First-principles data

Calculations on the reaction Al-N + HF → Al-F + H-N of one molecule with one Al-N bond in non-crystalline AlN (minimum encountered when sampling such bonds) with rev-vdW-DF2 on r2SCAN+rVV10 geometries (remark: the same calculation in r2SCAN+rVV10 missed its lab check on reaction energies; a learned potential made the glass; the search is unsure in glasses with a metal; the attacked bond doesn't fully break) yield a reaction energy (from the free gas and the empty glass, negative if favourable) of -2.23 eV. With r2SCAN-D4//ωB97X-D3(BJ), we obtain for the dissociation of RuOBr₃ into RuOBr₂ and Br in the gas phase (remark: not checked against measurements; a ground state's spin is unsure) a bond dissociation energy at 0 K of 2.31 eV.